DFT results

Task: estimate the r2SCAN meta-GGA result for NaCl-type MgTe.
Answer: density 4.79 g/cm³, energy above competing phases 72 meV/atom and cohesive energy 2.98 eV/atom
Experimentally, MgTe (phase not stated) has a cohesive energy of 2.86 eV per atom (heats of formation). Experimentally, MgTe (wurtzite, P63mc) has a density of 3.85 g/cm³.

Q: What does r2SCAN meta-GGA give for Ir$_{11}$Pt$_2$CdSn$_{12}$Bi$_2$ in P$\bar{3}$m1?
A: The density is 12.96 g/cm³, the energy above competing phases is 40 meV/atom, the cohesive energy is 5.05 eV/atom and the states at Fermi level is 0.42 per eV per atom.